DFT results

According to HSE06 on r2SCAN geometries, a Ga atom (bonded to 4 O; to 5 O without the defect; 2.92 Å from the defect) at an O vacancy holding one H (charge -1; as H on metal; the missing O was bonded to 1 Ga and 3 Zn; nearest metals Zn at 1.8 Å, Zn at 1.9 Å, Zn at 2.0 Å, Ga at 3.0 Å and In at 3.3 Å) in amorphous form of InGaZnO<sub>4</sub> (remark: such values missed their lab check; a learned potential made the glass; it may ionize in a larger cell; metals trap two of the electrons, and in HSE06 such forms are almost never as stable as charge +1) has a quadrupole coupling C_Q of ⁷¹Ga of -25.5 MHz.
According to LAK on r2SCAN geometries, a Ga atom (neighbours O at 1.85, 1.86 and 1.88 Å; H at 1.59 Å; nearest metal Ga at 3.03 Å; 1.59 Å from the defect) at an O vacancy holding one H (charge -1; as H on metal; the missing O was bonded to 3 Ga; nearest metals Ga at 1.3 Å, Ga at 1.8 Å, Ga at 2.5 Å, Ga at 3.0 Å and Ga at 3.1 Å) in amorphous form of Ga<sub>2</sub>O<sub>3</sub> (remark: such values missed their lab check; a learned potential made the glass; metals trap two of the electrons, and in HSE06 such forms are almost never as stable as charge +1) has a quadrupole coupling C_Q of ⁷¹Ga of 21.9 MHz and a field-gradient asymmetry η of 0.37.